{"compound": "Cr5MoW4", "space_group": "#123", "method": "DFT (r2SCAN)", "colour CIELAB (L*)": 81, "colour CIELAB (a*)": -1, "colour CIELAB (b*)": -1, "colour CIELAB (C*)": 1}
{"compound": "Cu4Au5Ga2", "space_group": "C2/m", "method": "DFT (r2SCAN)", "colour CIELAB (L*)": 85, "colour CIELAB (a*)": 4, "colour CIELAB (b*)": 6, "colour CIELAB (C*)": 7}